DFT results

| crystal | case | method | remark | average ICOHP of the F-Hf bonds for added F coordinated to 2 Hf [eV] | mean F-Hf bond order (ICOBI) for added F bonded to 2 Hf |
|---|---|---|---|---|---|
| restructured pre-fluorinated monoclinic HfO2(-111) carrying F, following adsorption of 1.5 HF molecules per nm² | surface unit cell of 1.31 nm² | r²SCAN+rVV10 | a rebuilt layer, which a real surface needn't reach; from a provisional projection | -4.52 | 0.44 |